compound & symmetry & functional & remark & result & observed \\
\hline
alpha-iodic acid & - & r²SCAN+D4 & - & heat of formation -0.5 eV/atom & formation enthalpy -230.1 kJ/mol (single crystal, 298 K) \\
Ta4Ni3Zn & Fm-3m & DFT-r2SCAN & - & density 12.14 g/cm³; decomposition energy (negative if stable) 780 meV atom⁻¹; E_coh 5.38 eV/atom; density of states at the Fermi level 1.06 per eV per atom & - \\
Ti2Co5Be3 & R-3m & DFT-r2SCAN & - & magnetization M 0.0 μB/atom & - \\
PrSeS & P21/c & DFT-r2SCAN & - & heat of formation -1.9 eV/atom & - \\
MnNiMg₅O₈ & Immm, #71 & r²SCAN+U & - & mean atomic volume 9 A^3/atom & - \\
Ba4Cu3ZrO9 & Pm-3n & a study of an altermagnet's splitting in HSE06 (with r²SCAN's k-mesh correction) & from a coarse k-mesh & mean AM spin splitting at the HSE06 level 0.021 eV & - \\
SnNa₂TeO₆ & P2₁/c, #14 & DFT-r2SCAN & - & magnetization M 0.0 μB/atom & - \\
UFeCsO₅ & P-3m1, #164 & r²SCAN+U & - & heat of formation -2.5 eV/atom & - \\
BaCuSeF & Cmme & DFT-HSE06 & - & heat of formation -2.2 eV/atom & - \\
Cs2NaMoF6 & Fm-3m & DFT-PBEsol & - & maximum local moment m_max 1.64 Bohr magnetons; μ_0M_s 0.00 T; energetic preference for ferromagnetism over the lowest-lying alternative ordering -1 meV per magnetic atom & - \\
Sc₂PaCe₃ & I4₁/amd, #141 & DFT-r2SCAN & - & magnetization M 0.0 μB/atom & - \\
SrOs2O6 & R32 & DFT-r2SCAN & - & maximum altermagnetic spin splitting 0.10 eV; energy gain of the most stable altermagnetic configuration over the lowest non-altermagnetic one 97.7 meV per magnetic atom & - \\
SrB₂C₆ & P6/mmm, #191 & DFT (LDA) & - & heat of formation -0.2 eV/atom & - \\
dithorium oxide phosphate & Cmce, #64 & r²SCAN+rVV10 & - & modulus of elasticity in shear 36 GPa; modulus of elasticity in tension 99 GPa & - \\
RuCrF₈ & P-1, #2 & r²SCAN+rVV10 & - & mean atomic volume 12 A^3/atom & - \\
Be₄Ni₅P & C2/m, #12 & DFT-r2SCAN & - & density 6.58 g/cm³; decomposition energy (negative if stable) 33 meV atom⁻¹; E_coh 4.62 eV/atom; density of states at the Fermi level 0.48 per eV per atom & - \\